Computed values

c-Si, V_{Si}-Ga_{Si}, charge 0, spin 1/2, about Cs symmetry, nucleus: Si with 4 Si at 2.36 Å, 5.91 Å from the atom with the most spin, mean of 2 alike; PBEsol on HSE06 geometries (remark: the isotropic part lacks core polarization); Si-29 contact hyperfine constant -13.1 MHz; b(²⁹Si) (A∥ = a + 2b) -1.91 MHz
wurtzite ZnO (P6_3mc), V_{Zn}-Li_{Zn}, charge -2, spin 1/2, about C1 symmetry, nucleus: Zn with 4 O at 1.93 to 1.98 Å, 1.97 Å from the atom with the most spin; r2SCAN on HSE06 geometries; ⁶⁷Zn electric quadrupole coupling e²qQ/h 7.26 MHz; Voronoi spin population of the atom 0.015 electrons
SF6 on amorphous SiO2 with 4.1 Si-CH3 groups/nm², coverage 0.69 per nm², intact; HSE06-D3//r2SCAN+rVV10 (remark: not checked against measurements; one small patch, and a learned potential made the glass); adsorption energy E_ads (negative = exothermic) -0.35 eV
breaking of the Si–Cl bond in SiCl3-Cl by aqueous HF2⁻, 3 further explicit waters, etchant at 1 mol/L, associative path; ωB97M-V/C-PCM//B3LYP-D4 (remark: this method missed its lab check); overall free-energy barrier ΔG‡ (25 °C, largest climb from the reactants or any earlier minimum) 46.2 kJ/mol; log10 of the per-bond transition state theory rate in s⁻¹ at 25 °C in 1 M etchant 4.7
gaseous tetramethoxotin (Sn(OMe)4), C atom (bonded to 3 H and O; one of 4 alike), isolated molecule; PBEsol ΔSCF on r2SCAN+rVV10 geometries; C 1s core-electron binding energy (CEBE) relative to vacuum after calibration to a single measured line 292.02 eV; E_B(C 1s) − E_B(C 1s of C bonded to 4 H in gas-phase CH4) 1.18 eV
3C-SiC (F-43m), V_{Si}-V_{C}, 3C polytype, charge -1, spin 1/2, about Cs symmetry, nucleus: C with 3 Si at 1.83 Å, with the most spin; HSE06; ¹³C hyperfine tensor eigenvalue with the smallest absolute value 77.2 MHz; middle principal component of the carbon-13 HFC tensor (ordered by magnitude) 77.4 MHz; largest-magnitude principal component of the carbon-13 HFC tensor 250 MHz; part of the ¹³C hyperfine constant a_iso due to core-electron spin polarization -65.3 MHz
monoclinic HfO2, N_{i}-Si_{Hf}, charge +1, atom: Si with 3 O at 1.62 to 1.65 Å and 1 N at 1.80 Å, part of the defect; r2SCAN ΔSCF (remark: such values missed their lab check; the frozen core may make Si's shifts 10 to 20% too large); Si 2p XPS chemical shift vs. Si on the Hf site (q = 0) 0.07 eV; Si 2p BE shift due to initial-state effects, relative to the Si-on-Hf defect at q = 0 0.10 eV; final-state screening term in ΔE_B(Si 2p) relative to Si_Hf(q = 0) -0.03 eV
cyclic CH2CH2CH2CHCHCH adsorbed on Al-terminated RuAl(100); RPBE//rev-vdW-DF2 (remark: the same calculation in rev-vdW-DF2 missed its lab check); formation energy referenced to gas-phase CH4 and H2 6.20 eV
Ni adatom on freestanding 1H-MoS2 (monolayer) with one Mo atom substituted by Nb; RPBE on r2SCAN+rVV10 geometries (remark: not checked against measurements; the path crosses beside the opening); activation energy for penetration of the sheet from the site where it lands 3.54 eV
reactant complex of the gas-phase reaction HF + Si(NH2)3 → H + SiF(NH2)3, doublet; second reactant: a molecular model of a K centre, which is a threefold Si with an unpaired electron; surface modeled: silicon nitride; PBE0-D3(BJ)//ωB97X-D3(BJ) (remark: not checked against measurements); enthalpy relative to the separated reactants at 298 K -50.2 kJ/mol
non-crystalline In–Ga–Zn oxide with [In]:[Ga]:[Zn] = 10:1:1, O atom (bonded to 4 In at 2.14 to 2.32 Å), defect-free, quenched sample 2; r2SCAN (remark: such values missed their lab check; a learned potential made the glass); C_Q(¹⁷O) 2.40 MHz; asymmetry parameter η of the electric field gradient tensor 0.59
one S atom filling a single Si vacancy 4.4 Å beneath the Co/Si-terminated (100) facet of CoSi; r2SCAN+rVV10 on rescaled rev-vdW-DF2 geometries (remark: the same calculation in rev-vdW-DF2 missed its lab check on pure metals; the slab may have a lower magnetic state; the clean slab may be magnetic); energy to replace one silicon atom with sulfur, using gaseous H2S minus H2 as the source and solid silicon as the sink 2.25 eV
amorphous MoO3 with an OH density of 4.1 nm⁻², as a model of native Mo oxide, reaction O-[C6H11]* + HfCl4 → O-HfCl3* + [C6H11]Cl at a full inhibitor layer of 3-hexyne (bound by hexyne + H* → C6H11*; 2.7 per nm²), 1.46 nm² cell; HSE06-D3(BJ)//r2SCAN+rVV10 (remark: not checked against measurements; from a constrained structure, not a true saddle; its electronic state is in doubt; one patch of a glass that a learned potential made; other bonds change too); transition-state energy relative to the separated reactants -0.97 eV; activation barrier relative to the adsorbed state -0.02 eV
single Co adatom on Mo(110) covered by one pseudomorphic Ag layer; transition-state theory on RPBE with r2SCAN+rVV10's prefactor (remark: not checked against measurements; the clean slab's structure differs between functionals; the added element's arrangement is assumed; the prefactor is assumed, and may be tenfold off); single-path rate of place exchange between adatom and surface atom at 25 °C 16000 s⁻¹; single-path rate of place exchange between adatom and surface atom at 100 °C 700000 s⁻¹; single-path rate of place exchange between adatom and surface atom at 250 °C 5.3e+07 s⁻¹; single-path rate of place exchange between adatom and surface atom at 400 °C 5.8e+08 s⁻¹
N on O's site in amorphous InGaZnO4, at an O site originally bonded to Ga at 1.84 Å, Ga at 1.88 Å, Zn at 2.03 Å; HISS (remark: a learned potential made the glass; not checked against measurements, and a related check on crystals missed; one site in one model); (+/−) defect level below the bottom of the conduction band 1.31 eV; (+/−) defect level above the top of the valence band 2.14 eV
CoCl2 (10-14) surface, reaction Co* + NMe3(g) → Co(NMe3)* at a top Co atom (originally bonded to 5 Cl), 1.49 nm² cell; RPBE//r2SCAN+rVV10 (remark: not checked against measurements); ΔE_uptake of the ligand -0.20 eV
non-crystalline In–Ga–Zn oxide with [In]:[Ga]:[Zn] = 4:2:3, O atom (bonded to 1 In and 2 Ga at 1.83 to 2.26 Å), defect-free, quenched sample 3; LAK on r2SCAN geometries (remark: such values missed their lab check; a learned potential made the glass); C_Q(¹⁷O) 5.21 MHz
bare (110) face of tungsten, reaction C5H14NSi* + H2O → SiMe3(NMe2) + OH* at a full inhibitor layer of (dimethylamino)trimethylsilane (bound by SiMe3(NMe2) → SiC5H14N* + ½ H2; 2.0 per nm²), 1.48 nm² cell, gas at 10 Pa; transition-state theory on r2SCAN+rVV10 (remark: this method missed its lab check on layers' densities and losses; the loss may only thin the layer); log10 of the site-normalized net reaction rate in s⁻¹ at 150 °C, with competing channels neglected -2.4; log10 of the site-normalized net reaction rate in s⁻¹ at 250 °C, with competing channels neglected -1.8; log10 of the site-normalized net reaction rate in s⁻¹ at 350 °C, with competing channels neglected -1.4; log10 of the site-normalized net reaction rate in s⁻¹ at 450 °C, with competing channels neglected -1.1
dissociative electron ionisation of an isolated CBrI molecule giving neutral CI, Br⁺ and 2 outgoing electrons; B2GP-PLYP-D3(BJ)//ωB97X-D3(BJ) (remark: this method's mean absolute error is over its lab check's limit); 0 K thermochemical threshold energy 14.35 eV
substitutional La on the Hf site with a paired O vacancy at the 180° domain boundary on the (010) plane in polar Pca2₁ Hf0.5Zr0.5O2, with the tetragonal pattern reversed and the polar layers in register, which is locally Pbca, cations ordered in planes that alternate along c, charge +1, defect at (0, 0, 0) and (0.25, -0.25, -0.25) of the non-polar parent's cell, 3-fold O site, one defect per 53 Å² of wall; r2SCAN+rVV10 (remark: the defect changes its form as the wall passes); distance from La to its nearest bonded neighbor at the lowest-energy domain-wall site 2.35 Å; QTAIM (Bader) net charge of La at its lowest-energy position at the domain wall 2.15 e
Ti(cyclo[CCHCHCHCHCH]) adsorbed on N/Ti-terminated TiN(100); rev-vdW-DF2; Bader charge on the adsorbate (net) 0.03 e; ΔΦ (after minus before adsorption) at one adsorbate per 1.07 nm² 0.22 eV; upper end of the adsorbate's harmonic vibrational spectrum 3114 1/cm
(111)-oriented CoSi2 with a bare surface ending in the atomic planes Si, Co, Si, C atom (bonded to 3 H and C) of intact adsorbed EtCOOH, coverage 0.91 per nm²; r2SCAN on r2SCAN+rVV10 geometries (remark: at best metastable, as a reacted form is lower); ground-state partial charge on C from Bader analysis 0.04 e
amorphous Si3N4 with F and NH surface densities of 4.3 and 4.3 nm⁻², respectively, etch step (*N)3SiF + HF(g) + H2O(g) → (*N)2SiF2 + *NH + H2O(g) (HF breaking the Si-N back bond, with H2O as the proton's relay), at the Si that starts bonded to F at 1.58, N at 1.73, N at 1.77 and N at 1.80 Å, whose 1.77 Å bond breaks, 1.16 nm² cell; r2SCAN+rVV10 (remark: one patch of a glass that a learned potential made; one site of one small amorphous model; the surface is metastable, as it has a lower form); lower-bound value of the transition structure's imaginary frequency 661 1/cm
an adlayer of CH3CH(CH2)CH3 on Al/Ni-terminated NiAl(110), 0.94 nm² cell; r2SCAN+rVV10//rev-vdW-DF2 (remark: not checked against measurements); average formation energy per adsorbate at a coverage of 1.1 nm⁻², relative to gas-phase CH4 and H2 2.78 eV; average formation energy per adsorbate at a coverage of 2.1 nm⁻², relative to gas-phase CH4 and H2 2.79 eV; average formation energy per adsorbate at a coverage of 3.2 nm⁻², relative to gas-phase CH4 and H2 2.74 eV; average formation energy per adsorbate at a coverage of 4.3 nm⁻², relative to gas-phase CH4 and H2 2.77 eV; average formation energy per adsorbate at a coverage of 5.3 nm⁻², relative to gas-phase CH4 and H2 3.13 eV